First-principles data

When the Se PKA in WSe2 (2H polytype, bonded to 3 W, 150-atom cell at 0 K, at r2SCAN+rVV10's lattice, kicked about 3° off [0001], 47° from pointing at a bonded neighbour, on a line that passes 0.2 Å from the Se atom 3.3 Å ahead, one trajectory after a recoil of 42.8 eV) is calculated with r²SCAN (remark: not checked against measurements), the maximum potential energy along the trajectory relative to the perfect crystal is 32.88 eV.
We ran r2SCAN molecular dynamics on one impact of a neutral 5 eV F atom on (100) face of TiN with no adsorbed species (incident along the normal, on a line that passes 1.08 Å from N at the top and 1.12 Å from Ti 0.2 Å below the top, slab at 0 K, depths below the host's highest atom, negative above it) (remark: the total energy wasn't well conserved; one trajectory, not a mean) and found that its potential energy gain after 50.8 fs is -0.64 eV, its potential energy gain after 62 fs is -0.69 eV, its potential energy gain after 86.3 fs is -1.03 eV, its potential energy gain after 122.5 fs is -0.07 eV, its potential energy gain after 228.9 fs is -0.79 eV and its potential energy gain after 304.7 fs is -1.77 eV.
When a zero-bias junction of FE Hf0.5Zr0.5O2(001) (Pca2_1) with O-terminated IrO2(100) on both sides (8 cation planes thick, ordered alloy, rutile IrO2 strained to fit the film, abrupt single-domain model, polarization counted from cubic fluorite, with 1 O removed for each outermost cation at its top interface, polarized toward the top interface) is calculated with r2SCAN+rVV10 (remark: the same calculation in HSE06 missed its lab check; some inner layers became tetragonal or distorted; an electrode reconstructed), the conduction-band offset from the electrode Fermi level (P away from the interface) is 3.61 eV, the Schottky barrier for electrons Φ_Bn (P toward the contact) is 1.67 eV, the hole SBH at the interface on the tail side of the polarization vector is 0.99 eV and the E_F − E_V at the interface that the polarisation points towards is 2.94 eV.
When a rearranged form of fluorinated monoclinic HfO2(-111), with F, after adsorbing 1.5 HF per nm² (1.31 nm² cell) is calculated with r2SCAN+rVV10 (remark: a rebuilt layer, which a real surface needn't reach; from a provisional projection), the mean ICOHP for F-Hf pairs where the added F binds to 2 Hf is -4.52 eV and the mean ICOBI per F–Hf bond, added F with 2 Hf neighbors is 0.44.
We ran HISS on an O vacancy near the a-Al2O3/SnO(001) interface (6.1 Å into the amorphous Al2O3 from interface 2, at a site bonded to 3 Al, Fermi level at the VBM of SnO, against O2 molecules) (remark: one site in one model; not converged with the cell's size; not checked against measurements) and found that its formation energy, charge state 0 is 6.26 eV.
We ran r²SCAN on an O atom (bonded to 3 In; 3.77 Å from the defect) at interstitial H (charge -1; as H on metal; nearest metals In at 1.8 Å, In at 1.8 Å, In at 3.2 Å, In at 3.5 Å and In at 3.6 Å) in amorphous In-Zn oxide (In:Zn = 2:1) (remark: such values missed their lab check; a learned potential made the glass; usually not the lowest form at this charge; includes a lasting rearrangement of the glass) and found that its ¹⁷O QCC (C_Q) is 3.36 MHz and its asymmetry η_Q of the quadrupole coupling tensor is 0.42.
We ran r²SCAN on a Zn atom (with a share of the trapped electrons; neighbours O at 1.94, 1.97 and 2.12 Å; nearest metal Ga at 2.47 Å; 1.73 Å from the defect) at an O vacancy holding one H (charge -1; as H on metal; the missing O was bonded to 1 In, 1 Ga and 1 Zn; nearest metals Ga at 1.5 Å, Zn at 1.7 Å, In at 2.3 Å, Zn at 3.0 Å and Zn at 3.3 Å) in low-density a-InGaZnO4 model with ρ = 5.24 g·cm⁻³ (remark: such values missed their lab check; a learned potential made the glass; it may ionize in a larger cell; metals trap two of the electrons, and in HSE06 such forms are almost never as stable as charge +1) and found that its ⁶⁷Zn NMR quadrupolar coupling parameter C_Q is -18.3 MHz and its asymmetry η_Q of the quadrupole coupling tensor is 0.80.
When a substitutional In impurity at the Ta site in Aurivillius-phase Ta2Bi2SrO9 (space group Cmc2_1) is calculated with r²SCAN (remark: this charge state isn't settled), the indium Bader net charge at a total defect charge of -2 is 2.02 e.
When SiMe3Cl adsorbed on GaN(10-10), with one OH on each top Ga and one H on each top N (coverage 1.01 per nm², intact) is calculated with r2SCAN+rVV10 (remark: not checked against measurements; at best metastable, as a reacted form is lower in r2SCAN+rVV10), the E_ad (negative values indicate attraction to the surface) is -0.55 eV.
When rutile TiO2 with 1 Gd for Ti and 1 Ta for Ti in 16 formula units (lowest arrangement found, stress-free, space group Cm) is calculated with r2SCAN+rVV10 (remark: not checked against measurements; the rutile cell can't hold a distortion that may lower it), the maximum O displacement from the ideal position is 0.41 Å.
When the Σ7 (321)[-111] symmetric tilt grain boundary in fcc Cu (pulled along its normal at 0 K with the lateral lattice held, 50-site bicrystal 4.4 Å across at its narrowest with boundaries 12 Å apart, 450 eV cutoff, strain counted from the clean bicrystal's length, tension positive) is calculated with RPBE, the normal stress σ_n (ε = 0%) is -0.4 GPa, the normal stress σ_n (ε = 3%) is 3.9 GPa, the normal stress σ_n (ε = 6%) is 7.2 GPa, the normal stress σ_n (ε = 9%) is 9.8 GPa, the normal stress σ_n (ε = 12%) is 11.5 GPa and the normal stress σ_n (ε = 15%) is 12.2 GPa.
When the complex formed by a P antisite on the In site and a P antisite on the In site in zinc-blende InP (space group F-43m) (charge +1, spin 1/2, about C1 symmetry, nucleus: In with 4 P at 2.54 to 2.61 Å, 6.35 Å from the atom with the most spin) is calculated with HSE (remark: this charge is never the stable one; the isotropic part lacks core polarization), the isotropic part of the ¹¹⁵In hyperfine interaction is 107 MHz and the b(¹¹⁵In) (A∥ = a + 2b) is 5.61 MHz.
When the complex formed by a substitutional N impurity at the O site and an O vacancy in rhombohedral AlLaO3 (space group R-3c) (charge +3, atom: Al with 4 O at 1.75 to 1.84 Å and 1 N at 1.87 Å, 1.9 Å from the defect) is calculated with PBEsol ΔSCF on r2SCAN geometries (remark: such values missed their lab check, which had only other elements), the Al 2p core-electron binding energy shift (ΔCEBE) relative to the pristine lattice is -0.01 eV.
We ran RPBE//rev-vdW-DF2 on the SiH2I2* → SiH2I* + I* step on Si-terminated t-WSi2(112) at a CH3 precoverage of 4.8 nm⁻² (1.24 nm² cell) (remark: not checked against measurements; the surface itself rearranges) and found that its Δ_rE for separately adsorbed species is 1.41 eV.
When Ba on Sb's site in stibnite Sb2S3 (space group Pnma) (on the 4c site with 6 S neighbours at a mean 2.84 Å) is calculated with HSE (remark: not checked against measurements), the most positive stable charge state is 1 e and the minimum stable charge state is -1 e.
When a Zn atom (bonded to 4 O at 1.91 to 1.97 Å) in amorphous multicomponent oxide with In, Ga and Zn cations in a mole ratio of 5:1:6 (defect-free, quenched sample 5) is calculated with LAK on r2SCAN geometries (remark: such values missed their lab check; a learned potential made the glass), the ⁶⁷Zn NMR quadrupolar coupling parameter C_Q is 13.3 MHz.